First-principles data

Calculations on amorphous Ta0.8Ba0.2O2.2 on 4H-SiC with r2SCAN with hybrid band edges (remark: a learned potential made the glass; this method failed a lab check: barrier for electrons) yield a conduction band offset of Ta$_{0.8}$Ba$_{0.2}$O$_{2.2}$ with respect to 4H-SiC of 0.326 eV.

Calculations on a film of tetragonal HgCdTe$_{2}$(001) [zincblende (100)] on monoclinic Al$_{2}$O$_{3}$(100) with r2SCAN+rVV10 yield a separation work of 0.28 J/m^2, a shortest distance across the interface of 3.00 angstrom and an interface dipole potential step ΔV of 0.25 eV.